Calculated properties

crystal & symmetry & case & functional & remark & weak-field ordinary Hall coefficient at 295 K with the magnetic field along the a axis [×10⁻¹⁰ m³/C] & weak-field ordinary Hall coefficient at 295 K with the magnetic field along the b axis [×10⁻¹⁰ m³/C] & 295 K low-field ordinary Hall coefficient (B along c, electrons negative, holes positive) [×10⁻¹⁰ m³/C] & direction-averaged ordinary low-field Hall coefficient RH at 295 K (negative for electrons) [×10⁻¹⁰ m³/C] & phonon-limited Hall mobility at 295 K from direction-averaged transport coefficients [cm²/Vs] \\
\hline
LaAu & Cmcm & axes a < c < b & PBEsol + Boltzmann transport with electron-phonon scattering & the same calculation in r2SCAN missed its lab check on Hall coefficients for a constant mean free path & -2.87 & -3.14 & -2.19 & -2.73 & 12 \\